Task: estimate the DFT-r2SCAN result for tetragonal perovskite O3SnSr (-3.6% axial strain along [110] at fixed cross-section).
Answer: average electron effective mass 0.32 m₀

Task: estimate the DFT-r2SCAN result for Nb6CuAsP (P-6) (-1.2% biaxial strain in the (0001) plane).
Answer: cell volume per atom 16.3 Å³/atom